Within PET-MAD-S 1.6 (machine-learned potential), HfSiC₂ (R3m) is found to have a frequency of the lowest Γ-point optical mode (negative values denote imaginary frequencies) of 145.3 1/cm.
Ga2AlInS6 (Cm) was studied in SevenNet-l3i5 (machine-learned potential), where its frequency of the lowest Γ-point optical mode (negative values denote imaginary frequencies) equals 49.25 1/cm.
silver copper mercury iodide (AgCuHgI₄) (P222) was studied in PBE+D3, where its frequency of the lowest Γ-point optical mode (negative values denote imaginary frequencies) equals -75.78 1/cm.
ordered In₀.₅Ga₀.₁₂₅Al₀.₃₇₅N (P3m1) was studied in PET-OMAD-S (machine-learned potential), where its frequency of the lowest Γ-point optical mode (negative values denote imaginary frequencies) equals 43.19 1/cm.